Calculated properties

| Crystal | System | Functional | Remark | Result |
|---|---|---|---|---|
| reaction NiCp(NO)* → Ni(NO)* + (Cp)* on Si-terminated NiSi2(111) precovered with 5.2 CH3 per nm² | surface cell area 1.15 nm² | harmonic transition-state theory on rev-vdW-DF2 | this method missed its lab check on clean surfaces' barriers; may be too fast, as any rise to the separated fragments isn't counted | base-10 logarithm of the forward reaction rate constant in s⁻¹ at 200 °C 1.5; base-10 logarithm of the forward reaction rate constant in s⁻¹ at 300 °C 3.6; base-10 logarithm of the forward reaction rate constant in s⁻¹ at 400 °C 5.1; log10(reaction probability per collision from the gas) at 300 °C, site blocking by the layer ignored -5.6 |
| the reaction Co(iPr-amd)2* → Co(CH3CH(CH2)NC(CH3)NCH(CH3)CH3)(iPr-amd)* + H* on Co/Si-terminated CoSi(100) precovered with 14.1 Si per nm² | 1.56 nm² cell, iPr-amd: N,N'-diisopropylacetamidinate | harmonic transition-state theory on optB88-vdW//rev-vdW-DF2 | the same calculation in rev-vdW-DF2 missed its lab check on clean surfaces' barriers; the surface itself rearranges; DFT didn't follow the whole path; may be too fast, as any rise to the separated fragments isn't counted | base-10 logarithm of the forward reaction rate constant in s⁻¹ at 200 °C -8.2; base-10 logarithm of the forward reaction rate constant in s⁻¹ at 300 °C -4.5; base-10 logarithm of the forward reaction rate constant in s⁻¹ at 400 °C -1.9; log10 of the reactive sticking coefficient at 300 °C -2.9 |
| RhF6* → RhF5* + F* on Rh(111) already carrying 15.9 × 10¹⁴ Zn adatoms/cm² | surface cell area 1.01 nm² | harmonic transition-state theory on r2SCAN+rVV10//rev-vdW-DF2 | the same calculation in rev-vdW-DF2 missed its lab check on clean surfaces' barriers; it may split as it lands; the slab's lower magnetic state isn't used; may be too fast, as any rise to the separated fragments isn't counted; further bonds break past the saddle | base-10 logarithm of the forward reaction rate constant in s⁻¹ at 200 °C 11.4; base-10 logarithm of the forward reaction rate constant in s⁻¹ at 300 °C 11.8; base-10 logarithm of the forward reaction rate constant in s⁻¹ at 400 °C 12.0 |
| reaction Ru(C2H5)Cp(CO)2* + O* → Ru(C2H5)(CO)2* + cyclo[CH(O)CHCHCHCH]* on Ru(0001) precovered with 5.0 O per nm² | surface cell area 1.59 nm² | harmonic transition-state theory on r2SCAN+rVV10//rev-vdW-DF2 | the same calculation in rev-vdW-DF2 missed its lab check on clean surfaces' barriers; the barrier may be too high, as the path starts above the reactants' lowest state; only an estimate, as no saddle converged; may be too fast, as any rise to the separated fragments isn't counted | log10 of the forward rate constant in s⁻¹ at 200 °C, per site at unit coverages -8.4; log10 of the forward rate constant in s⁻¹ at 300 °C, per site at unit coverages -4.5; log10 of the forward rate constant in s⁻¹ at 400 °C, per site at unit coverages -1.7 |
| SiCl2F2* → SiCl2F* + F* on Si/Ti-terminated Ti5Si3(0001) | - | harmonic transition-state theory on rev-vdW-DF2 | this method missed its lab check on barriers; the program warned about an electronic state; the barrier may be too low, as DFT didn't follow the whole path; it probably has a faster way to split | base-10 logarithm of the forward reaction rate constant in s⁻¹ at 200 °C 10.9; base-10 logarithm of the forward reaction rate constant in s⁻¹ at 300 °C 11.2; base-10 logarithm of the forward reaction rate constant in s⁻¹ at 400 °C 11.4; log10 of the site-normalized backward rate constant in s⁻¹ at unit coverages, 300 °C -1.9; log10 of the reactive sticking coefficient at 300 °C 0.0 |
| dissociative loss of acac from Al(acac)Cl2* to AlCl2* and acac* on the Al-terminated Ni2Al3(10-11) face | acac: acetylacetonate | harmonic transition-state theory on rev-vdW-DF2 | this method missed its lab check on barriers; DFT didn't follow the whole path | base-10 logarithm of the forward reaction rate constant in s⁻¹ at 200 °C 0.2; base-10 logarithm of the forward reaction rate constant in s⁻¹ at 300 °C 2.5; base-10 logarithm of the forward reaction rate constant in s⁻¹ at 400 °C 4.2; log10 of the site-normalized backward rate constant in s⁻¹ at unit coverages, 300 °C 5.6; log10 of the reactive sticking coefficient at 300 °C 0.0 |
| MoF5* → MoF4* + F* on Mo(110) already carrying 10.7 × 10¹⁴ Si adatoms/cm² | surface cell area 1.12 nm² | harmonic transition-state theory on RPBE//rev-vdW-DF2 | a ligand has nearly left the adsorbed molecule; may be too fast, as any rise to the separated fragments isn't counted | base-10 logarithm of the forward reaction rate constant in s⁻¹ at 200 °C 12.5; base-10 logarithm of the forward reaction rate constant in s⁻¹ at 300 °C 12.5; base-10 logarithm of the forward reaction rate constant in s⁻¹ at 400 °C 12.5 |
| reaction Ru(tmm)(CO)3* → Ru(CO)3* + tmm* on Al/Ru-terminated RuAl(110) | tmm: trimethylenemethane | harmonic transition-state theory on r2SCAN+rVV10//rev-vdW-DF2 | the same calculation in rev-vdW-DF2 missed its lab check on barriers; a pose with a barely broken bond is lower; DFT didn't follow the whole path; the slab's lower magnetic state isn't used | base-10 logarithm of the forward reaction rate constant in s⁻¹ at 200 °C 12.3; base-10 logarithm of the forward reaction rate constant in s⁻¹ at 300 °C 12.3; base-10 logarithm of the forward reaction rate constant in s⁻¹ at 400 °C 12.4 |
| reaction SiH3Cl* → SiH3* + Cl* on Si-terminated MnP-type RhSi(011) (axes b < a < c) precovered with 4.4 PF3 per nm² | surface cell area 1.58 nm² | harmonic transition-state theory on r2SCAN+rVV10//rev-vdW-DF2 | the same calculation in rev-vdW-DF2 missed its lab check on clean surfaces' barriers; an adsorbed state may be short-lived | base-10 logarithm of the forward reaction rate constant in s⁻¹ at 200 °C -3.2; base-10 logarithm of the forward reaction rate constant in s⁻¹ at 300 °C -0.7; base-10 logarithm of the forward reaction rate constant in s⁻¹ at 400 °C 1.0 |
| the reaction Co(tmeda)Cl2* → Co(CH3N(CH3)CH2CHN(CH3)CH3)Cl2* + H* on Si-terminated CoSi2(111) precovered with 6.1 Co per nm² | 1.49 nm² cell, tmeda: tetramethylethylenediamine | harmonic transition-state theory on RPBE//rev-vdW-DF2 | an adsorbed state may be short-lived; the barrier may be too high, as the path starts above the reactants' lowest state; may be too fast, as any rise to the separated fragments isn't counted | base-10 logarithm of the forward reaction rate constant in s⁻¹ at 200 °C -4.7; base-10 logarithm of the forward reaction rate constant in s⁻¹ at 300 °C -1.9; base-10 logarithm of the forward reaction rate constant in s⁻¹ at 400 °C 0.2 |
| the reaction MoI4* + Si* → MoI3* + SiI* on Si-terminated Mo3Si(110) precovered with 8.9 Si per nm² | 1.35 nm² cell | harmonic transition-state theory on r2SCAN+rVV10//rev-vdW-DF2 | the same calculation in rev-vdW-DF2 missed its lab check on clean surfaces' barriers; may be too fast, as any rise to the separated fragments isn't counted | log10 of the forward rate constant in s⁻¹ at 200 °C, per site at unit coverages 4.9; log10 of the forward rate constant in s⁻¹ at 300 °C, per site at unit coverages 6.3; log10 of the forward rate constant in s⁻¹ at 400 °C, per site at unit coverages 7.2 |
| the reaction H2O2* → OOH* + H* on Ir(111) precovered with 1.9 (EtCp) per nm² | 1.61 nm² cell | harmonic transition-state theory on r2SCAN+rVV10//rev-vdW-DF2 | the same calculation in rev-vdW-DF2 missed its lab check on clean surfaces' barriers | base-10 logarithm of the forward reaction rate constant in s⁻¹ at 200 °C 9.8; base-10 logarithm of the forward reaction rate constant in s⁻¹ at 300 °C 10.3; base-10 logarithm of the forward reaction rate constant in s⁻¹ at 400 °C 10.6 |
| reaction SiH3Cl* → SiH2Cl* + H* on Si-terminated PtSi(011) (axes b < a < c) precovered with 3.8 CH3 per nm² | surface cell area 1.58 nm² | harmonic transition-state theory on rev-vdW-DF2 | this method missed its lab check on clean surfaces' barriers | base-10 logarithm of the forward reaction rate constant in s⁻¹ at 200 °C 9.7; base-10 logarithm of the forward reaction rate constant in s⁻¹ at 300 °C 10.0; base-10 logarithm of the forward reaction rate constant in s⁻¹ at 400 °C 10.2; log10 of the site-normalized backward rate constant in s⁻¹ at unit coverages, 300 °C -0.1 |
| elementary step Si3H8* → SiH3SiHSiH3* + H* on NbSi2(10-12) (Si termination) with CH3O pre-adsorbed at 7.8 per nm² | surface cell area 1.53 nm² | harmonic transition-state theory on optB88-vdW//rev-vdW-DF2 | the same calculation in rev-vdW-DF2 missed its lab check on clean surfaces' barriers; the surface itself rearranges; an adsorbed state may be short-lived; it may split as it lands; the barrier may be too low, as DFT didn't follow the whole path | base-10 logarithm of the forward reaction rate constant in s⁻¹ at 200 °C -8.0; base-10 logarithm of the forward reaction rate constant in s⁻¹ at 300 °C -4.6; base-10 logarithm of the forward reaction rate constant in s⁻¹ at 400 °C -2.2 |
| the reaction AlH2* → AlH* + H* on Al-terminated NiAl(100) | - | harmonic transition-state theory on rev-vdW-DF2 | this method missed its lab check on barriers | base-10 logarithm of the forward reaction rate constant in s⁻¹ at 200 °C 9.9; base-10 logarithm of the forward reaction rate constant in s⁻¹ at 300 °C 10.4; base-10 logarithm of the forward reaction rate constant in s⁻¹ at 400 °C 10.7; log10 of the site-normalized backward rate constant in s⁻¹ at unit coverages, 300 °C 7.7 |
| reaction Al(CH3CH(CH2)CH3)(N(CH3)2)* → Al(N(CH3)2)* + CH3CH(CH2)CH3* on Al-terminated D023-ZrAl3(110) | - | harmonic transition-state theory on rev-vdW-DF2 | this method missed its lab check on barriers | base-10 logarithm of the forward reaction rate constant in s⁻¹ at 200 °C 4.1; base-10 logarithm of the forward reaction rate constant in s⁻¹ at 300 °C 5.6; base-10 logarithm of the forward reaction rate constant in s⁻¹ at 400 °C 6.7; log10 of the site-normalized backward rate constant in s⁻¹ at unit coverages, 300 °C 10.6 |